{"formula": "amorphous In-Ga oxide (In:Ga = 1:5)", "case": "Ga atom (bonded to 4 O at 1.85 to 1.88 Å), defect-free, quenched sample 3", "xc": "HSE06 on r2SCAN geometries", "remark": "such values missed their lab check; a learned potential made the glass", "quadrupole interaction constant C_Q of the ⁷¹Ga nucleus [MHz]": -10.9}
{"formula": "amorphous Ga-Zn-O with Ga:Zn = 5:1", "case": "Ga atom (bonded to 5 O; 3.61 Å from the defect) at an O vacancy holding one H (charge -1; as H on metal; the missing O was bonded to 2 Ga and 2 Zn; nearest metals Zn at 1.6 Å, Ga at 1.8 Å, Ga at 2.1 Å, Zn at 2.2 Å and Ga at 3.2 Å)", "xc": "HSE06 on r2SCAN geometries", "remark": "such values missed their lab check; a learned potential made the glass; metals trap two of the electrons", "quadrupole interaction constant C_Q of the ⁷¹Ga nucleus [MHz]": 20.7}